Calculated properties

When RuO4 adsorbed on hydrogen-terminated 4H-SiC(0001) surface with one H bonded to each topmost Si (surface cell area 0.98 nm²) is calculated with r2SCAN+rVV10 (remark: on the hexagonally stacked one of this polytype's two terraces), the shortest distance from the molecule's Ru to the surface's H is 3.23 Å and the net Bader charge of the adsorbed molecule is -0.05 e.
We ran r2SCAN+rVV10 on (1,3-cyclohexadiene)(p-cymene)ruthenium adsorbed on methylated amorphous SiO2 (a model of SiOCH), with 2.8 Si-CH3 and 1.4 OH per nm² (1.45 nm² cell) (remark: one patch of a glass that a learned potential made; the slab may have a lower form) and found that its shortest distance from the molecule's Ru to the surface's H is 2.81 Å and its net Bader charge of the adsorbed molecule is 0.04 e.
When bis(cyclopentadienyl)ruthenium adsorbed on OH-terminated amorphous HfO2 (6.7 OH nm⁻²) (surface cell area 1.19 nm²) is calculated with r2SCAN+rVV10 (remark: one patch of a glass that a learned potential made), the shortest distance from the molecule's Ru to the surface's H is 2.77 Å and the net Bader charge of the adsorbed molecule is 0.02 e.
When (benzene)(1,3-cyclohexadiene)ruthenium adsorbed on OH-terminated amorphous TiO2 (4.1 OH nm⁻²) (surface cell area 1.46 nm²) is calculated with r2SCAN+rVV10 (remark: one patch of a glass that a learned potential made), the shortest distance from the molecule's Ru to the surface's H is 2.56 Å and the net Bader charge of the adsorbed molecule is 0.11 e.